DFT results

| Crystal | Space group | Case | Theory | Remark | ω_max(Γ) [cm^-1] |
|---|---|---|---|---|---|
| rhombohedral CdInAlO4 | R3m | - | SevenNet-0+D3(BJ) (machine-learned potential) | without LO-TO splitting | 634 |
| trigonal ordered Ga0.5Al0.5Te | P3m1 | - | PET-MAD-S 1.6+D3(BJ) (machine-learned potential) | without LO-TO splitting | 393 |
| orthorhombic ordered Zr0.5Ti0.5Si | Pmc21 | - | SevenNet-l3i5 (machine-learned potential) | without LO-TO splitting | 417 |
| monoclinic Sb2SSeTe | P21/m | - | DFT-PBEsol | without LO-TO splitting | 249 |
| trigonal PtS2 | P-3m1 | atomically thin sheet, 2 layers | PET-OMat-S+D3(BJ) (machine-learned potential) | without LO-TO splitting | 344 |
| In2GaSb3 | P3m1 | - | DFT-PBEsol | without LO-TO splitting | 203 |
| tetragonal YSc2N3 | I4/mmm | - | DFT-PBEsol | without LO-TO splitting | 588 |
| PtCuAl3 | P3m1 | - | PET-MAD-S 1.6 (machine-learned potential) | without LO-TO splitting | 377 |
| monoclinic Bi4Sb2Se3Te6 | Cm | - | PET-OMAD-S+D3(BJ) (machine-learned potential) | without LO-TO splitting | 162 |
| rhombohedral VSiC2 | R3m | - | PET-OMat-S (machine-learned potential) | without LO-TO splitting | 754 |
| MgZnSe2 | R3m | - | SevenNet-0 (machine-learned potential) | without LO-TO splitting | 266 |
| WMoSi4 | C2/m | - | DFT-PBE | without LO-TO splitting | 432 |